According to PBEsol on r2SCAN+rVV10 geometries, (001)-oriented polar orthorhombic Hf$_{0.5}$Zr$_{0.5}$O$_2$ (space group Pca2_1) between short-circuited (110)-oriented molybdenum electrodes (8 cation planes thick, ordered alloy, bcc Mo strained to fit the film, abrupt single-domain model, polarization counted from cubic fluorite, with 1/6 O removed for each outermost cation at its top interface, at the bottom electrode) (remark: the same calculation in r2SCAN+rVV10 missed its lab check; includes any change in the interface's bonding) has an electron barrier change ΔΦ$_n$ upon polarization switching (away from the electrode minus toward it) of 0.21 eV.
According to LDA on r2SCAN+rVV10 geometries, a wurtzite Al$_{0.86}$Sc$_{0.14}$N(0001) capacitor with short-circuited Cu(111) electrodes (MFM stack with abrupt interfaces, single-domain FE of 8 cation layers, lower-fraction cation in ordered zigzag chains, FCC copper strained to the FE lattice) (remark: the same calculation in r2SCAN+rVV10 missed its lab check; includes any change in the interface's bonding) has an electron barrier change ΔΦ$_n$ upon polarization switching (away from the electrode minus toward it) of 0.14 eV.
According to RPBE on r2SCAN+rVV10 geometries, (001)-oriented polar orthorhombic Hf$_{0.5}$Zr$_{0.5}$O$_2$ (space group Pca2_1) between short-circuited (110)-oriented tungsten electrodes (8 cation planes thick, ordered alloy, bcc W strained to fit the film, single domain, polarization counted from cubic fluorite, with Si in place of all the outermost cations at its top interface, at the bottom electrode) (remark: the same calculation in r2SCAN+rVV10 missed its lab check; an interface reacted; includes any change in the interface's bonding) has an electron barrier change ΔΦ$_n$ upon polarization switching (away from the electrode minus toward it) of -0.46 eV.
According to TASK on r2SCAN+rVV10 geometries, a short-circuited thin-film capacitor of (001)-oriented P4mm BaTiO$_3$ contacted by the SrO planes of two SrIrO$_3$(001) electrodes (TiO$_2$-terminated film of 17 cation planes, cubic perovskite SrIrO$_3$ electrodes coherently strained to the film, sharp interfaces, monodomain) (remark: the same calculation in r2SCAN+rVV10 missed its lab check; includes any change in the interface's bonding) has an electron barrier change ΔΦ$_n$ upon polarization switching (away from the electrode minus toward it) of 0.70 eV.
According to PBEsol with a finer k-mesh on r2SCAN+rVV10 geometries, a short-circuited capacitor of tetragonal P4mm PbTiO$_3$(001) with Ru-terminated RuAl(001) electrodes (abrupt interfaces, CsCl-type RuAl strained to match a single-domain, TiO$_2$-terminated film of 17 cation planes) (remark: the same calculation in r2SCAN+rVV10 missed its lab check; the electrode is strained by up to 8.0%; carriers spilled into the film in r2SCAN+rVV10, so barriers and fields reflect a pinned band edge, not the interface; includes any change in the interface's bonding) has an electron barrier change ΔΦ$_n$ upon polarization switching (away from the electrode minus toward it) of 0.68 eV.
According to PBEsol on r2SCAN+rVV10 geometries, a wurtzite GaN(0001) capacitor with short-circuited Cu(111) electrodes (8-cation-layer film, fcc Cu electrodes strained to the film's lattice, monodomain, sharp interfaces) (remark: the same calculation in r2SCAN+rVV10 missed its lab check; includes any change in the interface's bonding) has an electron barrier change ΔΦ$_n$ upon polarization switching (away from the electrode minus toward it) of -0.08 eV.
According to r2SCAN+rVV10, a short-circuited TaC(111)/HfO$_2$(001)/TaC(111) capacitor with a polar Pca2_1 film and C-terminated electrodes (8 cation planes thick, rock-salt TaC strained to fit the film, single domain, polarization counted from cubic fluorite) (remark: this method missed its lab check; an electrode reconstructed; an interface reacted; includes any change in the interface's bonding) has an electron barrier change ΔΦ$_n$ upon polarization switching (away from the electrode minus toward it) of -0.44 eV, a Φ$_n$(P away from electrode) − Φ$_n$(P toward electrode), scaled to a thick film of -0.37 eV and an effective screening length λ$_{eff}$ of -0.030 Å.
At the TASK on r2SCAN+rVV10 geometries level, a shorted capacitor of tetragonal (P4mm) BaTiO3 (001) between Ru-ended RuAl(001) electrodes (17 cation planes thick, ending in BaO, CsCl-type RuAl strained to fit the film, abrupt single-domain model) (remark: the same calculation in r2SCAN+rVV10 missed its lab check; the electrode is strained by up to 5.9%; carriers spilled into the film in r2SCAN+rVV10, so barriers and fields reflect a pinned band edge, not the interface; includes any change in the interface's bonding) shows an electron barrier change ΔΦ$_n$ upon polarization switching (away from the electrode minus toward it) of 0.23 eV.
According to TASK on r2SCAN+rVV10 geometries, the TiN/Al$_{0.67}$Sc$_{0.33}$N/TiN stack in short circuit ((0001)-oriented wurtzite film, Ti-terminated (111) electrodes) (8 cation planes thick, ordered alloy with zigzag chains of the rarer cation, rock-salt TiN strained to fit the film, abrupt single-domain model, with 1 N added for each outermost cation at its top interface, at the top electrode) (remark: the same calculation in r2SCAN+rVV10 missed its lab check; the electrode is strained by up to 5.6%; an electrode reconstructed; includes any change in the interface's bonding) has an electron barrier change ΔΦ$_n$ upon polarization switching (away from the electrode minus toward it) of 0.07 eV.
At the r2SCAN+rVV10 level, (001)-oriented polar orthorhombic Hf$_{0.5}$Zr$_{0.5}$O$_2$ (space group Pca2_1) between short-circuited (0001)-oriented hafnium electrodes (single-domain ordered-alloy slab with 8 cation planes, hexagonal close-packed hafnium strained to match it, abrupt contacts, P = 0 for cubic fluorite) (remark: this method missed its lab check; the electrode is strained by up to 5.1%; includes any change in the interface's bonding) shows an electron barrier change ΔΦ$_n$ upon polarization switching (away from the electrode minus toward it) of -0.39 eV, a Φ$_n$(P away from electrode) − Φ$_n$(P toward electrode), scaled to a thick film of -0.35 eV and an effective screening length λ$_{eff}$ of -0.028 Å.
According to r2SCAN+rVV10, a short-circuited MoN(0001)/Hf$_{0.5}$Zr$_{0.5}$O$_2$(001)/MoN(0001) capacitor with a polar Pca2_1 film and Mo-terminated electrodes (idealized single-domain stack with sharp interfaces, ordered alloy film of 8 cation planes, its in-plane lattice imposed on MoN (NiAs prototype), polarization taken as the change from cubic fluorite) (remark: this method missed its lab check; the electrode is strained by up to 8.1%; includes any change in the interface's bonding) has an electron barrier change ΔΦ$_n$ upon polarization switching (away from the electrode minus toward it) of -0.75 eV, a Φ$_n$(P away from electrode) − Φ$_n$(P toward electrode), scaled to a thick film of -0.63 eV and an effective screening length λ$_{eff}$ of -0.051 Å.
At the PBEsol with a finer k-mesh on r2SCAN+rVV10 geometries level, (001)-oriented polar orthorhombic ZrO$_2$ (space group Pca2_1) between short-circuited (110)-oriented niobium electrodes (8 cation layers thick, bcc Nb strained to match the film, single domain with abrupt interfaces, polarization relative to cubic fluorite) (remark: the same calculation in r2SCAN+rVV10 missed its lab check; includes any change in the interface's bonding) shows an electron barrier change ΔΦ$_n$ upon polarization switching (away from the electrode minus toward it) of 0.25 eV.
According to PBEsol with a finer k-mesh on r2SCAN+rVV10 geometries, a wurtzite Al$_{0.75}$Sc$_{0.25}$N(0001) capacitor with short-circuited Ni(111) electrodes (MFM stack with abrupt interfaces, single-domain FE of 8 cation layers, lower-fraction cation in ordered zigzag chains, FCC nickel strained to the FE lattice) (remark: the same calculation in r2SCAN+rVV10 missed its lab check; includes any change in the interface's bonding) has an electron barrier change ΔΦ$_n$ upon polarization switching (away from the electrode minus toward it) of -0.28 eV.
At the PBEsol on r2SCAN+rVV10 geometries level, a shorted capacitor of polar (Pca21) Hf0.5Zr0.5O2 (001) between Hf-ended HfN(111) electrodes (8 cation planes thick, ordered alloy, rock-salt HfN strained to fit the film, abrupt single-domain model, polarization counted from cubic fluorite) (remark: the same calculation in r2SCAN+rVV10 missed its lab check; the electrode is strained by up to 5.3%; includes any change in the interface's bonding) shows an electron barrier change ΔΦ$_n$ upon polarization switching (away from the electrode minus toward it) of 0.29 eV.
According to PBEsol on r2SCAN+rVV10 geometries, (111)-oriented polar orthorhombic Hf$_{0.5}$Zr$_{0.5}$O$_2$ (space group Pca2_1) between short-circuited (0001)-oriented ruthenium electrodes (6 cation planes thick, ordered alloy, hcp Ru strained to fit the film, abrupt single-domain model, polarization counted from cubic fluorite, with Al in place of all the outermost cations and 1/2 O removed for each outermost cation at its top interface, at the bottom electrode) (remark: the same calculation in r2SCAN+rVV10 missed its lab check; includes any change in the interface's bonding) has an electron barrier change ΔΦ$_n$ upon polarization switching (away from the electrode minus toward it) of -0.16 eV.
According to r2SCAN+rVV10, wurtzite GaN(0001) sandwiched between short-circuited B-terminated ZrB$_2$(0001) electrodes (thickness = 8 cation planes, misfit strain applied to the AlB$_2$-type ZrB$_2$ electrodes, abrupt interfaces and a single domain assumed) (remark: this method missed its lab check; sensitive to the k-mesh; a band edge is near the Fermi level in r2SCAN+rVV10, so carriers may spill into the film; includes any change in the interface's bonding) has an electron barrier change ΔΦ$_n$ upon polarization switching (away from the electrode minus toward it) of -1.33 eV, a Φ$_n$(P away from electrode) − Φ$_n$(P toward electrode), scaled to a thick film of -1.26 eV and an effective screening length λ$_{eff}$ of -0.042 Å.
At the r2SCAN+rVV10 level, the RhAl/Al$_{0.67}$Sc$_{0.33}$N/RhAl stack in short circuit ((0001)-oriented wurtzite film, Al-terminated (001) electrodes) (8 cation layers thick, ordered alloy with zigzag minority-cation chains, CsCl-type RhAl strained to match the film, abrupt interfaces, single domain) (remark: this method missed its lab check; the electrode is strained by up to 5.3%; includes any change in the interface's bonding) shows an electron barrier change ΔΦ$_n$ upon polarization switching (away from the electrode minus toward it) of -1.12 eV, a Φ$_n$(P away from electrode) − Φ$_n$(P toward electrode), scaled to a thick film of -1.03 eV and an effective screening length λ$_{eff}$ of -0.043 Å.
At the PBEsol with a finer k-mesh on r2SCAN+rVV10 geometries level, a short-circuited VN(111)/ZrO$_2$(001)/VN(111) capacitor with a polar Pca2_1 film and V-terminated electrodes (t$_{FE}$ = 8 cation layers, B1-VN strained to the FE lattice, abrupt monodomain model, P vs. cubic fluorite) (remark: the same calculation in r2SCAN+rVV10 missed its lab check; the electrode is strained by up to 5.0%; includes any change in the interface's bonding) shows an electron barrier change ΔΦ$_n$ upon polarization switching (away from the electrode minus toward it) of -0.20 eV.
According to RPBE on r2SCAN+rVV10 geometries, (001)-oriented polar orthorhombic HfO$_2$ (space group Pca2_1) between short-circuited (0001)-oriented ruthenium electrodes (single-domain film of 8 cation planes, atomically sharp contacts to hcp ruthenium strained to match it, polarization with respect to the cubic fluorite phase) (remark: the same calculation in r2SCAN+rVV10 missed its lab check; the electrode is strained by up to 6.4%; includes any change in the interface's bonding) has an electron barrier change ΔΦ$_n$ upon polarization switching (away from the electrode minus toward it) of -0.20 eV.
At the LDA on r2SCAN+rVV10 geometries level, a short-circuited thin-film capacitor of (001)-oriented P4mm BaTiO$_3$ contacted by the RuO$_2$ planes of two SrRuO$_3$(001) electrodes (BaO-terminated film of 13 cation planes, cubic perovskite SrRuO$_3$ electrodes coherently strained to the film, sharp interfaces, monodomain) (remark: the same calculation in r2SCAN+rVV10 missed its lab check; sensitive to spin; a band edge may be pinned at the Fermi level; includes any change in the interface's bonding) shows an electron barrier change ΔΦ$_n$ upon polarization switching (away from the electrode minus toward it) of 0.50 eV.
According to r2SCAN+rVV10, the IrAl/Al$_{0.67}$Sc$_{0.33}$N/IrAl stack in short circuit ((0001)-oriented wurtzite film, Al-terminated (001) electrodes) (8 cation layers thick, ordered alloy with zigzag minority-cation chains, CsCl-type IrAl strained to match the film, abrupt interfaces, single domain) (remark: this method missed its lab check; the electrode is strained by up to 5.7%; includes any change in the interface's bonding) has an electron barrier change ΔΦ$_n$ upon polarization switching (away from the electrode minus toward it) of -1.24 eV, a Φ$_n$(P away from electrode) − Φ$_n$(P toward electrode), scaled to a thick film of -1.13 eV and an effective screening length λ$_{eff}$ of -0.047 Å.
According to PBEsol on r2SCAN+rVV10 geometries, a wurtzite-phase AlN (0001) layer between two grounded Ru (0001) contacts (6 cation planes thick, hcp Ru strained to fit the film, abrupt single-domain model) (remark: the same calculation in r2SCAN+rVV10 missed its lab check; the film is so thin that its interfaces distort its middle; sensitive to the k-mesh; includes any change in the interface's bonding) has an electron barrier change ΔΦ$_n$ upon polarization switching (away from the electrode minus toward it) of -0.18 eV.
At the PBEsol with a finer k-mesh on r2SCAN+rVV10 geometries level, a short-circuited ZrN(111)/HfO$_2$(001)/ZrN(111) capacitor with a polar Pca2_1 film and Zr-terminated electrodes (t$_{FE}$ = 8 cation layers, B1-ZrN strained to the FE lattice, abrupt monodomain model, P vs. cubic fluorite) (remark: the same calculation in r2SCAN+rVV10 missed its lab check; the electrode is strained by up to 6.9%; includes any change in the interface's bonding) shows an electron barrier change ΔΦ$_n$ upon polarization switching (away from the electrode minus toward it) of 0.42 eV.
At the TASK on r2SCAN+rVV10 geometries level, a wurtzite Al$_{0.67}$Sc$_{0.33}$N(0001) capacitor with short-circuited Pt(111) electrodes (MFM stack with abrupt interfaces, single-domain FE of 12 cation layers, lower-fraction cation in ordered zigzag chains, FCC platinum strained to the FE lattice) (remark: the same calculation in r2SCAN+rVV10 missed its lab check; includes any change in the interface's bonding) shows an electron barrier change ΔΦ$_n$ upon polarization switching (away from the electrode minus toward it) of -0.35 eV.
At the r2SCAN+rVV10 level, a shorted capacitor of polar (Pca21) HfO2 (001) between Ta(110) electrodes (8 cation planes thick, bcc Ta strained to fit the film, abrupt single-domain model, polarization counted from cubic fluorite) (remark: this method missed its lab check; includes any change in the interface's bonding) shows an electron barrier change ΔΦ$_n$ upon polarization switching (away from the electrode minus toward it) of -0.48 eV, a Φ$_n$(P away from electrode) − Φ$_n$(P toward electrode), scaled to a thick film of -0.43 eV and an effective screening length λ$_{eff}$ of -0.035 Å.
At the PBEsol on r2SCAN+rVV10 geometries level, a short-circuited Al(001)/PbTiO$_3$(001)/Al(001) capacitor with a tetragonal P4mm film (17 cation planes thick, ending in TiO2, fcc Al strained to fit the film, abrupt single-domain model) (remark: the same calculation in r2SCAN+rVV10 missed its lab check; sensitive to the k-mesh; carriers spilled into the film in r2SCAN+rVV10, so barriers and fields reflect a pinned band edge, not the interface; includes any change in the interface's bonding) shows an electron barrier change ΔΦ$_n$ upon polarization switching (away from the electrode minus toward it) of 0.18 eV.
At the r2SCAN+rVV10 level, the TaN/Zn$_{0.67}$Mg$_{0.33}$O/TaN stack in short circuit ((0001)-oriented wurtzite film, N-terminated (111) electrodes) (8 cation layers thick, ordered alloy with minority cations in zigzag chains, rock-salt TaN strained to match the film, abrupt interfaces, single domain) (remark: this method missed its lab check; an electrode reconstructed; sensitive to the k-mesh; carriers spilled into the film in r2SCAN+rVV10, so barriers and fields reflect a pinned band edge, not the interface; includes any change in the interface's bonding) shows an electron barrier change ΔΦ$_n$ upon polarization switching (away from the electrode minus toward it) of -0.59 eV, a Φ$_n$(P away from electrode) − Φ$_n$(P toward electrode), scaled to a thick film of -0.57 eV and an effective screening length λ$_{eff}$ of -0.031 Å.
According to LDA on r2SCAN+rVV10 geometries, a shorted capacitor of tetragonal (P4mm) BaTiO3 (001) between O-ended RuO2(110) electrodes (11 cation planes thick, ending in BaO, rutile RuO2 strained to fit the film, single domain) (remark: the same calculation in r2SCAN+rVV10 missed its lab check; an interface reacted; sensitive to spin; includes any change in the interface's bonding) has an electron barrier change ΔΦ$_n$ upon polarization switching (away from the electrode minus toward it) of 0.07 eV.
According to r2SCAN+rVV10, the TiC/GaN/TiC stack in short circuit ((0001)-oriented wurtzite film, Ti-terminated (111) electrodes) (MFM stack with abrupt interfaces, single-domain FE of 8 cation layers, rock-salt-phase TiC strained to the FE lattice) (remark: this method missed its lab check; a band edge is near the Fermi level in r2SCAN+rVV10, so carriers may spill into the film; includes any change in the interface's bonding) has an electron barrier change ΔΦ$_n$ upon polarization switching (away from the electrode minus toward it) of -0.94 eV, a Φ$_n$(P away from electrode) − Φ$_n$(P toward electrode), scaled to a thick film of -0.91 eV and an effective screening length λ$_{eff}$ of -0.030 Å.
At the PBEsol with a finer k-mesh on r2SCAN+rVV10 geometries level, wurtzite GaN(0001) sandwiched between short-circuited Ti-terminated TiB$_2$(0001) electrodes (thickness = 8 cation planes, misfit strain applied to the AlB$_2$-type TiB$_2$ electrodes, abrupt interfaces and a single domain assumed) (remark: the same calculation in r2SCAN+rVV10 missed its lab check; the electrode is strained by up to 5.2%; carriers spilled into the film in r2SCAN+rVV10, so barriers and fields reflect a pinned band edge, not the interface; includes any change in the interface's bonding) shows an electron barrier change ΔΦ$_n$ upon polarization switching (away from the electrode minus toward it) of -0.88 eV.
According to LDA on r2SCAN+rVV10 geometries, a wurtzite AlN(0001) capacitor with short-circuited Mo(110) electrodes (sharp-interface monodomain model, 12 cation planes, Mo (bcc, Im-3m) strained to the film's in-plane cell) (remark: the same calculation in r2SCAN+rVV10 missed its lab check; includes any change in the interface's bonding) has an electron barrier change ΔΦ$_n$ upon polarization switching (away from the electrode minus toward it) of -0.58 eV.
At the PBEsol with a finer k-mesh on r2SCAN+rVV10 geometries level, a short-circuited thin-film capacitor of (001)-oriented P4mm PbTiO$_3$ contacted by the SrO planes of two SrRuO$_3$(001) electrodes (17 cation planes thick, ending in TiO2, cubic perovskite SrRuO3 strained to fit the film, abrupt single-domain model, with Hf in place of all the outermost cations at its top interface, at the top electrode) (remark: the same calculation in r2SCAN+rVV10 missed its lab check; sensitive to spin; a band edge is near the Fermi level in r2SCAN+rVV10, so carriers may spill into the film; carriers spilled into the film in r2SCAN+rVV10, so barriers and fields reflect a pinned band edge, not the interface; includes any change in the interface's bonding) shows an electron barrier change ΔΦ$_n$ upon polarization switching (away from the electrode minus toward it) of 0.82 eV.